Computed values

- amorphous SiO2 with 4.1 OH/nm², reaction [C4H9O3P]H* + RuCp2 → [C4H9O3P]Ru(C5H5)* + CpH (RuCp2 = bis(cyclopentadienyl)ruthenium) at a full inhibitor layer of butylphosphonic acid (bound by BuPO3H2 + OH* → PC4H10O3* + H2O; 3.4 per nm²), 1.45 nm² cell, gas at 10 Pa: transition-state theory on r2SCAN+rVV10 (remark: not checked against measurements; one patch of a glass that a learned potential made; the slab has a lower form; with estimated vibrations) log10 of the net rate per site in s⁻¹ at 150 °C, ignoring competing reactions -22.8, log10 of the net rate per site in s⁻¹ at 250 °C, ignoring competing reactions -18.6, log10 of the net rate per site in s⁻¹ at 350 °C, ignoring competing reactions -15.7